Crystal & Symmetry & Functional & Result \\
\hline
Ti4WCo3 & #123 & r2SCAN & total spin mag. moment incl. SO coupling 2.29 μB per formula unit \\
SrAg2Au3 & Cmcm & r2SCAN & free-carrier plasma energy without interband screening 4.21 eV; unscreened plasma energy (minimum over polarisation directions) 3.44 eV; −ε1/ε2 at 633 nm 0.65; solar absorptance of an opaque sample 36 %; visible light transmittance of a 10 nm film 33 %; spectral width of the indefinite-permittivity range 0.00 eV \\
Pd8Si2S & C2/m & r2SCAN & interband ε2 at 3 eV 11; interband ε2 at 5 eV 5.9 \\
Cu2GaSe2S & #9 & r2SCAN & elastic modulus c11 123 GPa; elastic modulus c12 56.4 GPa; elastic modulus c13 49.2 GPa; elastic modulus c22 117 GPa; elastic modulus c23 53.1 GPa; elastic modulus c33 125 GPa \\
La8PdPt5 & #82 & r2SCAN & nearest-neighbour La–Pt distance 2.91 Å; nearest-neighbour La–Pd distance 2.96 Å \\
Zr2Ni3Ge & #194 & r2SCAN & optical absorption per unit volume of a small spherical particle in water between 400 and 700 nm 13 μm²/μm³; optical absorption per unit volume of a small spherical particle in water between 700 and 1350 nm 4.3 μm²/μm³ \\
Bi3AsTe2 & #15 & r2SCAN+rVV10 & plasma frequency 6.07 eV; r.m.s. Fermi speed 9.77 ×10⁵ m/s; λ × ρ0 14.2 ×10⁻¹⁶ Ω m²; minimum plasma energy ħω_p 4.28 eV; Drude plasma energy (maximum over directions) 7.87 eV; product of resistivity and electron mean free path along the most favourable axis 9.21 ×10⁻¹⁶ Ω m² \\
V2NiGa & #71 & r2SCAN & elastic modulus c44 101 GPa; elastic modulus c55 129 GPa; elastic modulus c66 89.7 GPa \\
LaMgPd2Ga2 & #164 & r2SCAN & mean atoms-in-molecules (AIM) basin volume for La 24.1 Å³; mean atoms-in-molecules (AIM) basin volume for Mg 5.7 Å³; mean atoms-in-molecules (AIM) basin volume for Pd 24.3 Å³; mean atoms-in-molecules (AIM) basin volume for Ga 20.1 Å³ \\
Li2CeN2 & #164 & r2SCAN shifted to the HSE06 gap & long-wavelength limit of the optical refractive index n∞ 2.59; high-frequency dielectric constant ε∞ 6.70; real part of the complex refractive index at 589 nm 2.82; optical anisotropy Δn in the long-wavelength limit 0.309; birefringence (λ = 589 nm) 0.377; Abbe number (νd) 7.4 \\
La2ONCl & #12 & r2SCAN & ΔHf -2.69 eV/atom \\
Sc2Te3 & #11 & r2SCAN+rVV10 & ΔHf -1.43 eV/atom \\
K3VO4 & I-42m & r2SCAN & EFG Vzz (V) 0.88 ×10²¹ V/m²; ηQ(V) 0.00; absolute value of the nuclear quadrupole coupling constant of vanadium 1.10 MHz; highest pure quadrupole resonance frequency of vanadium 0.236 MHz; EFG Vzz (O) 1.74 ×10²¹ V/m²; ηQ(O) 0.59 \\
NaLi2ScBr6 & #5 & r2SCAN+rVV10 & energy spacing of the two uppermost valence bands 0.00 eV \\
LaNi4Au & #216 & r2SCAN & N(EF) 0.78 per eV per atom \\
Ca2Pt4Ge3Sb & #115 & r2SCAN & Ca 3d projected DOS at the Fermi level (states/eV per Ca atom) 0.29; Pt 5d projected DOS at the Fermi level (states/eV per Pt atom) 0.30; Ge 4s projected DOS at the Fermi level (states/eV per Ge atom) 0.053; Ge 4p projected DOS at the Fermi level (states/eV per Ge atom) 0.42; Sb 5s projected DOS at the Fermi level (states/eV per Sb atom) 0.046; Sb 5p projected DOS at the Fermi level (states/eV per Sb atom) 0.28 \\